zinc-blende GaSb (space group F-43m), H on Sb's site, charge -2, H relaxed off the site, like an interstitial beside a vacancy, no free-carrier scattering by PBEsol (partly with r²SCAN force constants) + T-matrix and Boltzmann transport (remark: the same calculation in r2SCAN missed its lab check on dopants that give free carriers; the defect's scattering is probably a little low; from a small supercell, whose images affect the defect strongly; the host's gap nearly or wholly closes in this functional; rough, as an atom is too loosely held to be harmonic) → defect density threshold for 10% suppression of κph at T = 300 K 9.2e+17 cm⁻³, defect density threshold for 50% suppression of κph at T = 300 K 1.5e+19 cm⁻³
SiH₃Br* → SiH₃* + Br* on the Si-terminated (101̄1) surface of hexagonal MoSi₂ by optB88-vdW//rev-vdW-DF2 (remark: not checked against measurements; the surface itself rearranges) → ΔE_rxn (species adsorbed separately) -0.97 eV
isolated Ta⁰–Tl⁰ atom pair, lowest electronic state found, unrestricted calculation by scalar-relativistic PBE0 (remark: unlike r2SCAN's) → Nα − Nβ at R = 2.4 Å 4
an isolated pair of neutral Be and W atoms, lowest electronic state found, relative to the separate atoms by scalar-relativistic CCSD(T) (remark: not checked against measurements; lacks spin-orbit coupling, which matters here) → V(r = 1.3 Å) 10.14 eV, V(r = 1.4 Å) 6.669 eV, V(r = 1.5 Å) 4.345 eV, V(r = 1.6 Å) 2.786 eV, V(r = 1.8 Å) 0.673 eV, V(r = 2 Å) -0.662 eV
amorphous Al₂O₃ surface with an OH density of 7.2 nm⁻², reaction Mo(CO)6 → Mo(CO)5* + CO at a full inhibitor layer of pivalic acid (bound by tBuCOOH + OH* → C5H9O2* + H2O; 3.6 per nm²), slab cell with a surface area of 1.11 nm² by optB88-vdW//r²SCAN+rVV10 (remark: not checked against measurements; from a constrained structure, not a true saddle; one patch of a glass that a learned potential made; the slab has a lower form) → transition-state energy relative to the separated reactants 5.50 eV, reaction barrier from the adsorbed state 6.00 eV
V_O centre in the near-interface region of the Al₂O₃/4H-SiC(0001) system, 1.8 Å into amorphous Al₂O₃ from interface 2 (C face, (0001̄), of 4H-SiC), site bonded to 3 Al by r²SCAN (remark: one site in one model; shallow levels aren't counted; includes a wider rearrangement of the stack; a lower structure may be missing) → lowest-formation-energy charge state with the Fermi level at the valence band edge of 4H-SiC 2 e, thermodynamically stable charge state with the Fermi level at the 4H-SiC CBM -2 e
the gas-phase dissociation Ru(CO)3(py)⁻ → Ru(CO)3⁻ + pyridine, py: pyridine by ωB97M-V//ωB97X-D3(BJ) (remark: not checked against measurements) → dissociation energy at 0 K 0.82 eV
bare TiN(100), O atom (bonded to C; O-C 1.15 Å) of intact adsorbed W(CO)6, coverage 0.86 per nm² by RPBE ΔSCF on r²SCAN+rVV10 geometries (remark: its lab check passed, but had no case like this; a charge-transfer final state, so the main line may lie higher) → BE(O 1s) relative to the Fermi edge with single-line experimental calibration 533.00 eV
HfCl₄ on the (0001) face of hydroxylated hexagonal La₂O₃ with 10.0 OH/nm², associative (non-dissociative) adsorption at 0.83 nm⁻² by r²SCAN+rVV10 (remark: not checked against measurements; one of several forms of this termination; the surface is metastable, as it has a lower form; a bond of the surface opens) → adsorption energy (negative if bound) -3.93 eV
2H-WS₂ (space group P6₃/mmc), yttrium replacing tungsten by DD-RSH-CAM → nearest-neighbour distance dNN of Y (neighbour: S), charge -1 2.56 Å, displacement of Y from the lattice site in charge state -1 0.02 Å, nearest-neighbour distance dNN of Y (neighbour: S), charge -3 2.56 Å, displacement of Y from the lattice site in charge state -3 0.01 Å
isolated H⁰–Ir⁰ atom pair, lowest state found, φ defined by V(r) = (Z_1Z_2e²/4πε_0r)φ(r) by scalar-relativistic r²SCAN (remark: not checked against measurements) → screening function φ(0.3 Å) 0.139, screening function φ(0.35 Å) 0.111, screening function φ(0.4 Å) 0.0902
TiO₂ (brookite, 16 f.u.) with Er-for-Ti substitution (×2) and O vacancy (×1), lowest-energy config. found, stress σ = 0 by GGA-PBEsol (remark: the same calculation in r2SCAN+rVV10 missed its lab check; the rutile cell can't hold a distortion that may lower it; these methods wrongly put other TiO2 phases below rutile; the brookite cell's phonons weren't tested) → total energy with respect to the rutile phase -43.5 meV per formula unit
Ni(CH₂CHCH₂)₂ + H → Ni(CH₂CHCH₂) + CH₃CHCH₂ reaction with all species adsorbed on Al/Ni-terminated NiAl(110) by harmonic transition-state theory on optB88-vdW//rev-vdW-DF2 (remark: the same calculation in rev-vdW-DF2 missed its lab check on barriers) → common logarithm of the rate constant of the forward reaction in s⁻¹ per site, at 200 °C and unit coverages 7.6, common logarithm of the rate constant of the forward reaction in s⁻¹ per site, at 300 °C and unit coverages 8.8, common logarithm of the rate constant of the forward reaction in s⁻¹ per site, at 400 °C and unit coverages 9.6, lg(k_rev/s⁻¹) at 300 °C, site-normalised, unit coverages 2.4
perovskite (BaTiO₃)_8 containing 7 substitutional Sn at Ti positions, one quasi-random cell, stress-free, space group Pm-3m, pseudocubic axes a ≤ b ≤ c by r²SCAN+rVV10 (remark: not checked against measurements) → lattice parameter a 4.104 Å, b lattice parameter 4.104 Å, unit-cell dimension c 4.104 Å, volume per formula unit 69.14 Å³, average cation–anion–cation bond angle between linked octahedra 180.0 °
gaseous MoI5, name: molybdenum pentaiodide by ωB97M-V//ωB97X-D3(BJ) (remark: not checked against measurements) → vertical IP 8.32 eV
CH3 adsorbed on Al-terminated θ-CuAl2(001) precovered with 21.9 Cu per nm², 1.46 nm² cell by r²SCAN+rVV10//rev-vdW-DF2 (remark: the same calculation in rev-vdW-DF2 missed its lab check on clean surfaces; the surface itself rearranges; the layer rearranges into a lower form than its reference; the layer has a lower arrangement that the search missed; the layer is metastable) → adsorption energy E_ads (negative = bound) -2.11 eV, coverage-induced change in adsorption energy from the clean surface (positive if weaker) 0.00 eV
an extra Ir atom in amorphous SiO2, charge +3, Fermi level at mid-gap, mean over cells' lowest sites by r²SCAN (remark: not checked against measurements; a learned potential made the glass) → dissolution energy relative to bulk Ir 11.41 eV, solution energy (atomic Ir reference) 4.30 eV
interstitial F in amorphous In-Ga oxide (In:Ga = 3:1), mean over sites, Fermi level at the conduction band minimum, against ½F2 by HSE06 (relaxed in HSE06) (remark: a learned potential made the glass; not checked against measurements) → ΔEf (charge -1) -2.67 eV
gaseous Ni(O2CH), name: (formato)nickel by ωB97M-V//ωB97X-D3(BJ) → Ni 3d character of the orbital vacated on vertical ionization 86 %, Ni 4s character of the orbital vacated on vertical ionization 12 %, rms radius of the orbital vacated by ionization without geometry relaxation 0.9 Å
cation-codoped polar orthorhombic HfO₂ containing Ga (12.5% of cation sites) and Ta (12.5% of cation sites), σ = 0, Hf₂₄Ga₄Ta₄O₆₄ SQS (one configuration), monodomain, direction 1 = longest axis, direction 3 = +P defined from the fluorite structure by r²SCAN (remark: not checked against measurements; the polar phase is strongly distorted; functionals disagree widely) → d33,f of a substrate-clamped film along the c axis -11.88 pm/V
α-cristobalite SiO2(101) with 4.9 NH2 per nm², reaction BuSH → SBu* + H* (by S-H scission, opening one of the surface's Si-O bonds; BuSH = butanethiol), 1.63 nm² cell, gas at 10 Pa by transition-state theory on r²SCAN+rVV10 (remark: this method missed its lab check on sticking probabilities; the slab has a lower form; the surface is metastable, as it has a lower form; with estimated vibrations) → log10 of the first-order pre-exponential factor for reaction of the adsorbed species in s⁻¹ at 250 °C 10.8, common logarithm of the forward reaction rate coefficient (per second, from the adsorbed state) at 250 °C -8.1
amorphous InGaZnO4 of low density (5.53 g/cm³), In atom (bonded to 4 O and 1 H; to 5 O without the defect; 1.90 Å from the defect) at an O vacancy holding one H (charge +1; as H on metal; the missing O was bonded to 1 In, 1 Ga and 1 Zn; nearest metals Zn at 1.9 Å, In at 2.1 Å, Ga at 2.7 Å, Zn at 3.4 Å and Zn at 3.4 Å) by r²SCAN (remark: not checked against measurements; a learned potential made the glass; includes a lasting rearrangement of the glass; without the cell's charged background, about 0.2 eV higher per unit of positive charge; with the core hole its sign may differ) → initial-state ΔBE(In 1s) vs. the In mean in the defect-free film 0.27 eV, initial-state ΔBE(In 1s) vs. the same atom without the defect 0.21 eV
orthorhombic Hf0.5Zr0.5O2(100) on amorphous SiO2, O atom (bonded to 1 Si at 1.67 Å, 1 Hf at 2.14 Å and 1 Zr at 2.19 Å; 2.1 Å from the defect's centre; 0.5 Å into the orthorhombic Hf0.5Zr0.5O2 from the interface) at an O vacancy (charge +2; 0.3 Å into the orthorhombic Hf0.5Zr0.5O2 from the interface) in a stack by HSE06 ΔSCF (remark: atoms' shifts narrowly missed their lab check; one small model of the interface; the alloy is an ordered stand-in; includes a wider rearrangement of the stack; atoms move off their sites; the defect has rebonded away from its first site) → core-level O 1s binding-energy shift (relative to the mean line inside the orthorhombic Hf0.5Zr0.5O2 without the defect) 1.78 eV
a single Pt adatom on one layer of pseudomorphic Pt on Ir(111) by r²SCAN+rVV10 (remark: the added element's arrangement is assumed) → closest Pt separation at the energetically most favourable adsorption site 2.58 Å, adatom height at the lowest-energy site, relative to the outermost atom of the clean surface 2.02 Å, Bader charge in the ground-state adsorption site -0.08 e, abs(ms) of the adatom from Hirshfeld partitioning, lowest-energy adsorption site 0.00 Bohr magnetons, hcp versus fcc hollow energy difference, hcp minus fcc 0.115 eV
substitutional nitrogen impurity (N_O) in amorphous Ga₂O₃, O site originally coordinated by three Ga atoms at 1.81, 1.89 and 1.90 Å by HSE06 (relaxed in HSE06) (remark: a learned potential made the glass; not checked against measurements, and a related check on crystals missed; one site in one model) → (+1/0) donor level below the conduction band 1.36 eV, (0/-1) acceptor level below the conduction band 1.41 eV, (+1/-1) transition level above the valence band 2.31 eV, (+1/0) donor level above the valence band 2.33 eV, (0/-1) acceptor level above the valence band 2.29 eV
fragmentation of gas-phase Sn(SH)₃⁺ to SH⁺ and neutral Sn(SH)₂ by ωB97M-V//ωB97X-D3(BJ) (remark: not checked against measurements) → dissociation energy at 0 K 4.45 eV
gallium-doped Si₃Ge (P-4m2) with [Ga_Si] = 1.5×10²¹ cm⁻³ (4.17% of that sublattice), ordered alloy, periodic array of neutral dopants, site beside 2 Si and 2 Ge, at the undoped r2SCAN lattice, site symmetry mm2, no spin-orbit coupling by LAK on r²SCAN geometries (remark: the same calculation in HSE06 missed its lab check; another form is close in energy, and other methods may prefer it) → rigid-band c-axis hole optical mass of the dopant-free host at the same carrier concentration 0.390 m_e, rigid-band in-plane (⊥ c) optical effective mass of the undoped host at the same hole density 0.388 m_e
substrate-free HfO₂ film 6 cation layers thick, cut parallel to the (001) plane of the monoclinic P21/c crystal, HCl adsorbed on both faces, 2 per 26 Å² on each by one-shot HSE06 on r²SCAN+rVV10 orbitals and geometries (remark: not checked against measurements; sensitive to the arrangement of H) → ΔIP vs. bare film (bulk VBM reference, mean of both surfaces) 1.17 eV
aqueous conversion of [NbO(C2H4NO2)(OH)2(H2O)] (distorted octahedral, singlet, ligand bound by 1 amine N and 1 carboxyl O) to [NbO(C2H5NO2)(OH)3(H2O)] (octahedral, singlet, ligand bound by 1 carboxyl O, protonated at amine N), balanced by liquid water; ligand, in any protonation state: glycinate by LC-ωPBE-D3(BJ)/SMD//B3LYP-D4 with no outer waters (remark: not checked against measurements) → ΔG° at 25 °C 27.7 kJ mol⁻¹
second transition state in the aqueous cleavage of the Si-O bond of Si(CH3)(OH)2-OSi(OH)3 (a cluster model of a low-k organosilicate) by H3PO4, 3 further explicit waters, etchant at 1 mol/L, associative path; at this point: Si-O breaks and H transfer by ωB97M-V/SMD//B3LYP-D4 → bond order (Wiberg) of the Si–O linkage to the departing fragment 0.42, net atomic charge of the silicon centre from intrinsic atomic orbitals 1.77 e, IAO atomic charge on the departing O atom -0.95 e
a-InGaZnO (In:Ga:Zn = 10:1:1), O atom (bonded to 3 In at 2.09 to 2.21 Å), non-defective cell, melt-quench realization 3 by r²SCAN (remark: such values missed their lab check; a learned potential made the glass) → ¹⁷O quadrupole coupling C_Q (eQV_zz/h) -4.20 MHz, quadrupole asymmetry parameter η 0.86
the gas-phase dissociation CrO2Cl(NH2) → CrO2(NH2) + Cl by ωB97M-V//ωB97X-D3(BJ) (remark: not checked against measurements; unsure, as CCSD(T) disagrees; the double hybrid and the other functionals disagree) → D_0 2.87 eV